Crystal  Space group  Functional  Density [g/cm³]  Energy above competing phases [meV/atom]  Cohesive energy [eV/atom]
AlSbO4  I4_1md  DFT-r2SCAN  5.76  -110  5.23